HSE06 hybrid DFT run on Nb₃TaGa₂O₁₂ in C2/m, no. 12 finished: theoretical band gap = 1.51 eV
vdW-DF-cx run on Os₂Mo₂N in R3̄m, no. 166 finished: formation energy per atom = -0.27 eV atom⁻¹
r²SCAN with the gap of HSE06, with independent particles run on Bi2CdSnS5 in P3m1 finished: film extinction coefficient at 365 nm = 2.54, n_film(365 nm) = 4.33
r²SCAN+rVV10 run on BeGeN2 in P-4m2, (112) surface finished: ionization potential (IP) = 6.27 eV
r2SCAN meta-GGA run on Te₈Se in C2, no. 5, (101) surface plane finished: γ_surf = 0.09 J/m²
r²SCAN+U run on NiBi₂O₄ in P4/ncc, no. 130, (102) surface plane, spin polarization neglected finished: γ_surf = 0.68 J/m²
r2SCAN meta-GGA run on MgZn3O4 in Pmc21 finished: cell volume per atom = 11.8 Å³ per atom
r²SCAN+rVV10 run on In₂Zn₄As₃I₅ in Pmm2, no. 25 finished: B0 = 32 GPa
r²SCAN+rVV10 run on Th4As5S3 in P4mm finished: energy width of the hyperbolic regime = 0.88 eV, chroma = 8, CIELAB lightness = 63, red–green coordinate a* = 4, b* = -7, lowest principal plasma energy = 0.43 eV
r²SCAN+rVV10 run on Cs₃GeTe₃ in C2/c, no. 15 finished: formation energy per atom = -1.01 eV atom⁻¹
r2SCAN meta-GGA run on Co2GaGe2 in P-3m1 finished: r2SCAN electron-phonon resistivity at 300 K in the lowest-resistivity direction, including any SOC correction = 10.45 μΩ-cm
r²SCAN, Reuss's bound at 300 K run on K6Mg3As4S12 in I-43d finished: bulk modulus (Reuss bound) at 300 K calculated with r²SCAN = 15.9 GPa
r2SCAN meta-GGA run on USr₃O₆ in P2₁/c, no. 14, (101̄) surface plane finished: γ_surf = 1.01 J/m²
r2SCAN meta-GGA run on Ti₃LiO₄ in C2/m, no. 12 finished: spin polarization P of the electric current (P < 0 for minority spin) = 0.00 %, ωp,min over all directions = 0.93 eV, largest principal plasma frequency = 2.36 eV, ρλ product = 31.3 10⁻¹⁶ Ω m², ρλ along the best axis = 21.2 10⁻¹⁶ Ω m², ρλ figure of merit along the least favorable axis = 115.8 10⁻¹⁶ Ω m²
HSE06 hybrid DFT run on Al₂BeMgSrN₄ in P2/m, no. 10 finished: theoretical minimum direct energy gap = 3.92 eV, mass per unit volume = 3.84 g/cm^3, E_hull (compound itself excluded from the hull) = 58 meV atom⁻¹
r²SCAN, with independent particles run on TaKSb₂O₆ in Pa3̄, no. 205, gap: own, wavelength: 193, period: 100, width: 30, height: 150 finished: n_film(193 nm) = 1.72, film extinction coefficient at 193 nm = 1.16
HSE06 hybrid DFT run on InRbTe₂ in I4/mcm, no. 140 finished: magnetic moment per atom = 0.00 Bohr magnetons per atom
DFT (PBEsol) run on AlTiHfN in P6₃mc, no. 186 finished: modulus of elasticity in shear = 116 GPa, modulus of elasticity in tension = 280 GPa
r²SCAN+U run on double perovskite MnCoLu₂O₆ finished: interband spacing to the next-higher band at the electron band edge = 0.00 eV, closest approach in energy of the top valence band to the next lower band around the VBM = 0.00 eV, lowest hole effective mass in any crystal direction = 4.18 m_0, maximum eigenvalue of the hole effective-mass tensor = 5.51 m_0, energy separation between the VBM and the opposite-spin valence band edge = 0.00 eV, VB1–VB2 splitting at the VBM = 0.06 eV
HSE06 hybrid DFT run on Ba₃Ti₃O₁₂B₂ in P31m, no. 157 finished: theoretical band gap = 4.15 eV
derived from displacements and Berry phases for the dielectric response (r²SCAN+U) run on Ti₅Cr₄GeO₁₈ in P1, no. 1 finished: frequency of the softest polar mode = 146 1/cm
HSE06 hybrid DFT run on PdSrO₃ in Pnma, no. 62 finished: theoretical band gap = 1.29 eV
HSE06 hybrid DFT run on V₂ZnMg₂O₈ in I4̄, no. 82, temperature: 200 finished: κL along c at 200 K (HSE06, phonon BTE) = 0.93 W/mK
r²SCAN+rVV10 run on Ge₅SbTe₄ in I4/mmm, no. 139 finished: formation energy per atom = 0.03 eV atom⁻¹